Hf4 Mg1 Se8 (No. 166), Zr_Hf (site 1 of 2), 1 out of 8
functional: MACE-MPA-0 (machine-learned potential)
ΔE_sub: -0.17 eV